Computed values

crystal, case, method, remark, initial-state O 1s binding energy relative to the average for oxygen in the defect-free film [eV], initial-state chemical shift of the O 1s XPS binding energy from the same atom's defect-free value [eV]
amorphous In-Zn-O with In:Zn = 2:1, "O atom (bonded to 2 In and 1 Zn; 3.02 Å from the defect) at interstitial H (charge -1; as H on metal; nearest metals Zn at 1.7 Å, In at 2.1 Å, In at 3.0 Å, Zn at 3.3 Å and In at 3.9 Å)", r2SCAN, "not checked against measurements; a learned potential made the glass; usually not the lowest form at this charge; without the cell's charged background, about 0.2 eV higher per unit of positive charge; with the core hole its sign may differ", 0.03, -0.08